4H-carborundum, C vacancy adjacent to an Al-on-Si substitution, 4H polytype, charge 0, spin 1/2, on the hexagonal site of C and the quasi-cubic site of Si, about Cs symmetry, nucleus: C with 4 Si at 1.87 to 1.89 Å, 4.88 Å from the atom with the most spin, mean of 2 alike; DD-PBE0 on HSE06 geometries; carbon-13 contact hyperfine coupling 18.8 MHz; axial component b of the carbon-13 hyperfine tensor (A∥ = a + 2b) 2.60 MHz; Voronoi atomic spin population ρ 0.029 electrons